Calculated properties

A complex of substitutional Sb on the Sn site and a Sn monovacancy (Sb$_{Sn}$–V$_{Sn}$) in tetragonal rutile stannic oxide (charge -2, spin 1/2, about C1 symmetry, nucleus: Sn with 6 O at 2.02 to 2.08 Å, 2.06 Å from the atom with the most spin) was studied in DD-PBE0 on HSE06 geometries (remark: not fully relaxed), where its spin density integrated over the atom's Voronoi cell equals -0.007 electrons.

Within HSE06 on r2SCAN geometries, a Zn atom (bonded to 4 O; 3.81 Å from the defect) at an O vacancy (charge +2; the missing O was bonded to 3 Ga; nearest metals Ga at 2.0 Å, Ga at 2.2 Å, Ga at 2.2 Å, Ga at 3.1 Å and Ga at 3.6 Å) in gallium zinc oxide (amorphous, 5 Ga per 1 Zn) (remark: such values missed their lab check; a learned potential made the glass) is found to have a QCC C_Q for Zn-67 of 46.5 MHz.

An O atom (neighbours Ga at 1.80 Å (which has 4 O), Ga at 1.83 Å (4 O), Zn at 1.96 Å (4 O)) in amorphous Ga-Zn oxide (Ga:Zn = 1:2) (defect-free, quenched sample 7, 1 eV broadening, energy scale calibrated to ZnO's measured peak) was studied in r2SCAN with a full core hole (remark: not checked against measurements; a learned potential made the glass), where its cross section at the 1st of 2 maxima in the O K-edge NEXAFS spectrum equals 1.17 Mb and its σ$_{abs}$ at O K-edge peak 2 of 2 equals 0.45 Mb.

An ordered monolayer of the carboxylic acid C5H10O2 (R-COOH → RCOO* + ½ H2, R = butyl) on bare ZrN(100) (3.82 molecules per nm², 2 per cell) was studied in optB88-vdW on rev-vdW-DF2 geometries (remark: not checked against measurements), where its energy of reaction per attached molecule starting from the unfunctionalised substrate and the gas (negative if downhill) equals -3.52 eV.

Within PBEsol ΔSCF on r2SCAN+rVV10 geometries, an F atom (bonded to C; F-C 1.32 Å; one of 3 alike) of intact adsorbed hexafluoroacetylacetone (enol) on clean β-Ga$_2$O$_3$(010) slab (coverage 0.73 per nm²) (remark: its lab check passed, but had no case like this; the surface is metastable, as it has a lower form; at best metastable, as a reacted form is lower; a bond of the surface opens) is found to have a binding energy E$_b$ of the fluorine 1s level with respect to the vacuum level of the surface without adsorbates (calibrated to one measured line) of 694.40 eV.

Within r2SCAN meta-GGA, the W_Cu substitutional defect at the Σ5(210)[001] STGB in fcc Cu (one W atom per 0.14 nm² of boundary, pulled along its normal at 0 K with the lateral lattice held, 30-site bicrystal 3.6 Å across at its narrowest with boundaries 12 Å apart, strain counted from the clean bicrystal's length) (remark: not fully relaxed) is found to have a radius of the largest empty sphere between nuclei at 27% strain of 2.9 angstrom and a peak sideways sliding between neighbouring atoms at ε = 27% of 0.1 angstrom.

Within r2SCAN-D4/SMD//B3LYP-D4, the Ti(OH)$_3$-NHTi(OH)$_3$ + HCl reaction in water (Ti–N cleavage, cluster model of an oxidized Ti nitride surface) (3 further explicit waters, etchant at 1 mol/L, its parts already together, a path on which the metal first binds the new group) (remark: this method missed its lab check; rough, as its top isn't a saddle; the metal has fewer neighbors than in many solids, so may react far more easily than its film; the metal may hold too few waters; ωB97M-V's barriers on metals are below measured ones; forms with a further bridge, which can be much lower, were left out) is found to have an overall free-energy barrier ΔG‡ (25 °C, largest climb from the reactants or any earlier minimum) of 22.5 kJ/mol and a log10 of the per-bond transition state theory rate in s⁻¹ at 25 °C with 1 M preformed etchant complex of 8.8.

Within HSE06 on r2SCAN geometries, an O atom (bonded to 3 Ga; 2.90 Å from the defect) at an O vacancy (charge +2; the missing O was bonded to 2 Ga and 1 Zn; nearest metals Zn at 2.0 Å, Ga at 2.2 Å, Ga at 2.9 Å, Zn at 3.3 Å and Ga at 3.5 Å) in gallium zinc oxide (amorphous, 1 Ga per 1 Zn) (remark: such values missed their lab check; a learned potential made the glass) is found to have a ¹⁷O quadrupole coupling constant (C_Q) of 6.50 MHz.

the cathodic half-reaction [MoOF(OH)$_3$(H$_2$O)]⁻ + H⁺ + e⁻ → [MoF(OH)$_4$(H$_2$O)]⁻ in aqueous medium was studied in ωB97M-V/C-PCM//B3LYP-D4 with no outer waters (remark: the same calculation in ωB97M-V/SMD missed its lab check), where its standard redox potential (vs. SHE) equals -0.50 V.

Within RPBE//rev-vdW-DF2, the reaction Al(C2H5)2(EtCp)* → Al(C2H5)(EtCp)* + C2H5* on Al/Ir-terminated IrAl(110) (remark: an adsorbate's ring lies on the surface, and has nearly left its metal) is found to have a transition-state energy relative to the adsorbed reactant of 0.47 eV.

An O atom (neighbours Ga at 1.84 Å (which has 4 O), In at 2.05 Å (6 O), In at 2.10 Å (5 O); 3.77 Å from the defect) at interstitial H (charge -1; as H on metal; nearest metals Zn at 1.9 Å, Ga at 2.0 Å, In at 2.1 Å, In at 3.1 Å and In at 3.1 Å) in amorphous In-Ga-Zn oxide (In:Ga:Zn = 10:1:1) was studied in r2SCAN ΔSCF (remark: not checked against measurements; a learned potential made the glass; usually not the lowest form at this charge; without the cell's charged background, about 0.2 eV higher per unit of positive charge), where its O 1s core-level binding energy shift relative to the O average in the defect-free film equals -0.03 eV.

Within ωB97M-V/SMD//B3LYP-D4, the 2nd TS for Al-Sb cleavage with OH⁻(aq) as the etching species and the AlCl2(H2O)-SbH2 cluster standing in for AlSb (3 further explicit waters, etchant at 1 mol/L, hydrolysis; at this point: H transfer) is found to have a net atomic charge of the aluminum centre from intrinsic atomic orbitals of 1.24 e and an IAO charge on the leaving Sb of -0.23 e.